DFT results

Task: estimate the RPBE result for a Co substitutional (Co_Ni) in fcc nickel.
Answer: local moment on the solute 1.8 μB and change in the total moment from the defect 1.2 μB

Q: What does RPBE give for a Sb substitutional (Sb_Co) in hcp cobalt metal (P6₃/mmc)?
A: The local moment on the solute is -0.1 μB and the change in the total moment from the defect is -3.5 μB.